Simulation summary

cubic ScHfCuGa (F-43m)
functional: r2SCAN
magnitude of the Sc spin magnetic moment with spin-orbit coupling: 0.26 μB
magnitude of the Hf spin magnetic moment with spin-orbit coupling: 0.25 μB
total spin magnetic moment with spin-orbit coupling: 0.87 μB per formula unit

VNiPt4 (Cmmm)
functional: r2SCAN
magnitude of the Ni spin magnetic moment with spin-orbit coupling: 0.66 μB
total spin magnetic moment with spin-orbit coupling: 0.93 μB per formula unit

CsPuP2S7 (P21/c)
functional: r2SCAN+rVV10
magnitude of the Pu spin magnetic moment with spin-orbit coupling: 4.62 μB
total spin magnetic moment with spin-orbit coupling: 4.86 μB per formula unit

monoclinic La3Ga4AmO12 (Pm)
functional: r2SCAN
magnitude of the Am spin magnetic moment with spin-orbit coupling: 5.29 μB
total spin magnetic moment with spin-orbit coupling: 5.83 μB per formula unit

Tl2VSe2F (P21/m)
functional: r2SCAN
magnitude of the V spin magnetic moment with spin-orbit coupling: 1.92 μB
total spin magnetic moment with spin-orbit coupling: 2.00 μB per formula unit

KPu4Cl12 (Im-3)
functional: r2SCAN+U
magnitude of the Pu spin magnetic moment with spin-orbit coupling: 4.77 μB
total spin magnetic moment with spin-orbit coupling: 20.43 μB per formula unit

Zr3Fe8Sn (R3m)
functional: r2SCAN
magnitude of the Zr spin magnetic moment with spin-orbit coupling: 0.70 μB
magnitude of the Fe spin magnetic moment with spin-orbit coupling: 2.56 μB
total spin magnetic moment with spin-orbit coupling: 15.99 μB per formula unit

monoclinic Ac2NiMnO6 (C2/m)
functional: r2SCAN+U
magnitude of the Ni spin magnetic moment with spin-orbit coupling: 1.63 μB
magnitude of the Mn spin magnetic moment with spin-orbit coupling: 2.75 μB
total spin magnetic moment with spin-orbit coupling: 5.00 μB per formula unit

orthorhombic TiNiRuPt (Pmmm)
functional: r2SCAN
magnitude of the Ni spin magnetic moment with spin-orbit coupling: 0.33 μB
magnitude of the Ru spin magnetic moment with spin-orbit coupling: 0.24 μB
total spin magnetic moment with spin-orbit coupling: 0.51 μB per formula unit

orthorhombic Fe2SnP (Pmmn)
functional: r2SCAN
magnitude of the Fe spin magnetic moment with spin-orbit coupling: 2.06 μB

MnIF (P21/c)
functional: r2SCAN+U+rVV10
magnitude of the Mn spin magnetic moment with spin-orbit coupling: 4.22 μB

cubic Tl3CrSe4 (I-43m)
functional: r2SCAN+rVV10
magnitude of the Cr spin magnetic moment with spin-orbit coupling: 1.58 μB
total spin magnetic moment with spin-orbit coupling: 1.00 μB per formula unit

RbYbS2 (R-3m)
functional: r2SCAN+rVV10
magnitude of the Yb spin magnetic moment with spin-orbit coupling: 0.70 μB

monoclinic CsTl2FeF6 (P21/c)
functional: r2SCAN+U
magnitude of the Fe spin magnetic moment with spin-orbit coupling: 4.09 μB

orthorhombic CsPuTeO6 (Imma)
functional: r2SCAN
magnitude of the Pu spin magnetic moment with spin-orbit coupling: 2.52 μB

hexagonal TiSnSe2 (P-6m2)
functional: r2SCAN
magnitude of the Ti spin magnetic moment with spin-orbit coupling: 0.54 μB
total spin magnetic moment with spin-orbit coupling: 0.72 μB per formula unit

orthorhombic Fe5NiPt6 (Cmmm)
functional: r2SCAN
magnitude of the Ni spin magnetic moment with spin-orbit coupling: 0.92 μB
magnitude of the Pt spin magnetic moment with spin-orbit coupling: 0.44 μB
total spin magnetic moment with spin-orbit coupling: 19.72 μB per formula unit

cubic Ba2CrAmO6 (Fm-3m)
functional: r2SCAN+U
magnitude of the Cr spin magnetic moment with spin-orbit coupling: 2.46 μB
magnitude of the Am spin magnetic moment with spin-orbit coupling: 3.64 μB
total spin magnetic moment with spin-orbit coupling: 0.86 μB per formula unit

monoclinic BiMnFeCmO6 (P21)
functional: r2SCAN+U
magnitude of the Mn spin magnetic moment with spin-orbit coupling: 2.77 μB
magnitude of the Fe spin magnetic moment with spin-orbit coupling: 3.38 μB
magnitude of the Cm spin magnetic moment with spin-orbit coupling: 6.19 μB
total spin magnetic moment with spin-orbit coupling: 0.16 μB per formula unit

monoclinic K5US5 (C2/m)
functional: r2SCAN+rVV10
magnitude of the U spin magnetic moment with spin-orbit coupling: 1.12 μB

monoclinic Na2CeNpN4 (P2/m)
functional: r2SCAN
magnitude of the Np spin magnetic moment with spin-orbit coupling: 0.99 μB

monoclinic Fr5AmO6 (C2/m)
functional: r2SCAN
magnitude of the Am spin magnetic moment with spin-orbit coupling: 0.22 μB
total spin magnetic moment with spin-orbit coupling: 0.38 μB per formula unit

tetragonal Y2MnPt3Ge4 (P-4m2)
functional: r2SCAN
magnitude of the Mn spin magnetic moment with spin-orbit coupling: 3.72 μB

CoPdPt2 (R3m)
functional: r2SCAN
magnitude of the Co spin magnetic moment with spin-orbit coupling: 2.27 μB
magnitude of the Pd spin magnetic moment with spin-orbit coupling: 0.33 μB
magnitude of the Pt spin magnetic moment with spin-orbit coupling: 0.36 μB
total spin magnetic moment with spin-orbit coupling: 3.17 μB per formula unit

monoclinic Ta2CrMn8Al (Cm)
functional: r2SCAN
magnitude of the Ta spin magnetic moment with spin-orbit coupling: 0.17 μB
magnitude of the Cr spin magnetic moment with spin-orbit coupling: 3.13 μB

tetragonal Co4Ni4Ir (I4/mmm)
functional: r2SCAN
magnitude of the Co spin magnetic moment with spin-orbit coupling: 2.03 μB
magnitude of the Ni spin magnetic moment with spin-orbit coupling: 0.78 μB
magnitude of the Ir spin magnetic moment with spin-orbit coupling: 0.77 μB
total spin magnetic moment with spin-orbit coupling: 11.31 μB per formula unit

Y7Fe2Te2 (Imm2)
functional: r2SCAN
magnitude of the Fe spin magnetic moment with spin-orbit coupling: 2.58 μB

TaCoZn2 (P4mm)
functional: r2SCAN
magnitude of the Co spin magnetic moment with spin-orbit coupling: 1.47 μB

hexagonal Y6VBi2 (P-62m)
functional: r2SCAN+rVV10
magnitude of the V spin magnetic moment with spin-orbit coupling: 2.66 μB
total spin magnetic moment with spin-orbit coupling: 0.16 μB per formula unit

tetragonal Ni9PdSb2 (P4/mmm)
functional: r2SCAN
magnitude of the Pd spin magnetic moment with spin-orbit coupling: 0.19 μB
total spin magnetic moment with spin-orbit coupling: 2.29 μB per formula unit

La5Sn2Bi (I4/mcm)
functional: r2SCAN
magnitude of the La spin magnetic moment with spin-orbit coupling: 0.31 μB
total spin magnetic moment with spin-orbit coupling: 3.76 μB per formula unit

cubic TiTaVIr (F-43m)
functional: r2SCAN
magnitude of the Ti spin magnetic moment with spin-orbit coupling: 0.23 μB
magnitude of the V spin magnetic moment with spin-orbit coupling: 1.17 μB
total spin magnetic moment with spin-orbit coupling: 0.94 μB per formula unit